DFT results

crystal & symmetry & method & result \\
\hline
AlGaTa4 & P4/mcc, no. 124 & r²SCAN & states at the Fermi level per eV per atom of its element (Ta 5d) 0.67; states at the Fermi level per eV per atom of its element (Ga 4s) 0.007; states at the Fermi level per eV per atom of its element (Ga 4p) 0.096; states at the Fermi level per eV per atom of its element (Al 3p) 0.093 \\
Al3Cu2Fe & Cmmm, no. 65 & r²SCAN & states at the Fermi level per eV per atom of its element (Fe 3d) 0.50; states at the Fermi level per eV per atom of its element (Cu 3d) 0.060; states at the Fermi level per eV per atom of its element (Al 3p) 0.17 \\